First-principles data

compound & symmetry & case & theory & remark & result \\
\hline
amorphous indium-gallium oxide (1:2 In:Ga) & - & O atom (bonded to 3 Ga at 1.85 to 1.91 Å), no defects, quench #4 & r2SCAN & such values missed their lab check; a learned potential made the glass & ¹⁷O quadrupole coupling C_Q (eQV_zz/h) 5.39 MHz; asymmetry parameter of the nuclear quadrupole interaction 0.53 \\
amorphous-phase Al$_{3}$O$_{3}$N & - & reaction Al-O + HCl → Al-Cl + H-O of one molecule with one Al-O bond, averaged over 3 representative bonds & r2SCAN on r2SCAN+rVV10 geometries & the same calculation in r2SCAN+rVV10 missed its lab check on reaction energies; a learned potential made the glass; the search is unsure in glasses with a metal; many such bonds gave no path; at some sites the attacked bond doesn't fully break & reaction energy relative to the gas-phase molecule and the pristine glass (negative = exothermic) 2.88 eV \\
the reaction Si2H6* → SiH3SiH2* + H* on Rh(211) precovered with 5.6 Cl per nm² & - & 1.07 nm² cell & r2SCAN+rVV10//rev-vdW-DF2 & the same calculation in rev-vdW-DF2 missed its lab check on clean surfaces' barriers; an adsorbed state may be short-lived; only a state on top of the layer, and a chemisorbed one may have been missed; it may split as it lands; the saddle has no imaginary mode on a rigid slab; the saddle is mainly another motion than the bond's breaking; the slab's lower magnetic state isn't used & activation energy from the adsorbed reactant 0.06 eV \\
baddeleyite-type HfO$_{2}$ & - & Ba–F complex (Ba$_\text{Hf}$–F$_\text{O}$), O site with Hf coordination number 3 and average bond distance 2.08 Å, supercell moment 1 μB for charge -2, 0 μB for charge -3 & r2SCAN & it has rearranged away from the named sites; one charge is never the lowest (negative U); one charge would lose its carrier to a band; this method missed its lab check & (3-/2-) charge transition level above the VBM 4.70 eV; (3-/2-) charge transition level below the CBM -0.11 eV \\
cyclic CH$_{2}$CH$_{2}$CH$_{2}$CH$_{2}$CH$_{2}$CH$_{2}$CHCH adsorbed on the Ir(100) surface & - & - & r2SCAN+rVV10//rev-vdW-DF2 & the same calculation in rev-vdW-DF2 missed its lab check on binding energies & free energy of adsorption with harmonic vibrational contributions at 200 °C and 10 Pa -1.02 eV; free energy of adsorption with harmonic vibrational contributions at 300 °C and 10 Pa -0.73 eV; free energy of adsorption with harmonic vibrational contributions at 400 °C and 10 Pa -0.45 eV \\
wurtzite BeO & - & F–vacancy complex (F$_\text{O}$–V$_\text{Be}$), ground-state configuration in each charge state & HSE06 & not checked against measurements & minimum eigenvalue of the elastic dipole tensor P(q = -1), electron chemical potential at the VBM (positive for a defect that expands the host) 0.9 eV; intermediate principal value of the force dipole tensor (elastic dipole, positive for dilation of the crystal) in the -1 charge state, E$_{F}$ at the valence band top 7.0 eV; largest principal elastic dipole component, q = -1, Fermi level referenced to and set at the VBM (positive sign for lattice dilation) 7.7 eV \\
ZrO$_{2}$ & Pca2$_{1}$ & Nb incorporated on the Zr sublattice (Nb$_\text{Zr}$) & G0W0@r2SCAN + r2SCAN relaxation energies & less sure for a partly filled d or f shell; a charge may not be stable; an unsure finite-size correction; the carriers may be the host's own; the host's gap may be too narrow; not converged with the cell's size; not checked against measurements & (5-/4-) charge transition level above the VBM 5.34 eV \\
CHCHCHC* → CCHCHC* + H* on the Si-terminated (10$\bar{1}$1) surface of hexagonal MoSi$_{2}$ & - & - & rev-vdW-DF2 & this method missed its lab check; the surface itself rearranges; a much lower path may exist & activation energy from the adsorbed reactant 1.03 eV \\
amorphous In-Ga-Zn-O (In:Ga:Zn = 2:1:1) & - & O vacancy (charge +1; the missing O was bonded to 2 In, 1 Ga and 1 Zn; nearest metals Ga at 2.2 Å, Zn at 2.2 Å, In at 2.4 Å, In at 2.7 Å and In at 3.2 Å) & r2SCAN & not checked against measurements; a learned potential made the glass; this form is never the stable one in HSE06 & square root of the second central moment of the full EPR spectrum due to In, Ga and H hyperfine interactions 389.3 mT; overall ESR hyperfine broadening from In, Ga and H nuclei (standard deviation σ, single dominant nucleus excluded) 33.0 mT; spin delocalization (participation ratio, fraction of the ~170-atom cell) 0.041 \\
Al$_{2}$O$_{3}$ on SiO$_{2}$ (both amorphous) & - & O atom (bonded to 2 Al at 1.68 to 1.74 Å with an angle of 125°; 2.1 Å from the defect's centre; 1.7 Å into the amorphous Al2O3 from the interface) at an O vacancy (charge +2; 0.5 Å into the amorphous Al2O3 from the interface) in a stack & PBEsol ΔSCF on HSE06 geometries & atoms' shifts narrowly missed their lab check; one small model of the interface; includes a wider rearrangement of the stack & change in the same atom's O 1s binding energy on introducing the defect -1.45 eV; O 1s binding-energy shift excluding final-state screening, vs. the same atom with no defect -1.23 eV; O 1s chemical shift due to final-state effects, relative to the same atom in the defect-free system -0.22 eV \\
amorphous gallium-zinc oxide (5:1 Ga:Zn) & - & O atom (neighbours Ga at 1.86 Å (which has 4 O), Ga at 1.89 Å (4 O), Zn at 1.99 Å (4 O); 2.47 Å from the defect) at an O vacancy (charge +2; the missing O was bonded to 2 Ga and 1 Zn; nearest metals Zn at 2.1 Å, Ga at 2.4 Å, Ga at 2.6 Å, Ga at 2.9 Å and Ga at 3.2 Å), broadened by 1 eV, energy scale aligned to the experimental peak of ZnO & r2SCAN with a full core hole & such values missed their lab check; a learned potential made the glass & O K-edge absorption onset at a cross section of 0.25 Mb 532.79 eV; absorption-weighted mean photon energy ⟨E⟩ at the O K edge from 528 to 548 eV 538.46 eV; O K-edge NEXAFS peak position (1st of 3) 535.2 eV; energy position of oxygen K-edge XANES peak 2 of 3 539.7 eV; O K-edge XANES peak position (peak 3 of 3) 542.4 eV \\
diffusion of the pair of substitutional P and a vacancy on Al sites in bulk θ-CuAl2 & - & - & PBEsol & not checked against measurements & migration energy 0.83 eV \\
Al(CH$_{3}$)$_{2}$Cl on the Al-terminated (110) surface of γ-TiAl bearing 6.6 I atoms per nm² & - & 1.37 nm² surface supercell & rev-vdW-DF2 & the surface itself rearranges; the layer rearranges into a higher form than its reference, and a lower one may exist; an adsorbed state may be short-lived; may include a further rebuilding of the surface & minimum adsorbate–surface Cl–Al distance 2.38 Å; longest aluminum-carbon bond length in the adsorbate 1.96 Å; d_Al–Cl of the adsorbed species 2.33 Å \\
AlSb (F-43m) at a substitutional O doping level of 2.7×10²⁰ cm⁻³ (Sb-site dopant fraction x = 1.56%) & - & periodic neutral doping, host r2SCAN-rVV10 lattice, site symmetry 3m, without spin-orbit coupling & r2SCAN & not checked against measurements & M$_{rms}$·V$_{cell}$ for dopant scattering of electrons (q = 1.02 Å⁻¹, states 0.02 eV from E$_{c}$) 100 eV Å³ \\
zinc blende GaN with Li on 2.08% of the cation sites and Hf on 4.17% of the cation sites & - & stress-free, one quasi-random Ga45Hf2LiN48 cell & r2SCAN+rVV10 & - & average Bader charge of Ga 1.65 e; average Bader charge of Li 0.87 e; average Bader charge of Hf 2.32 e; average Bader charge of N -1.66 e \\
single aluminum adatom on titanium (0001) subjected to 3% in-plane biaxial compression & - & - & transition-state theory on r2SCAN+rVV10 with PBEsol's prefactor & not checked against measurements; probably depends on the cell's size; the clean slab's structure differs between functionals; only a scale, as the barrier is under 3 kT & hop frequency per pathway in the easiest direction at 400 °C 3e+11 s⁻¹ \\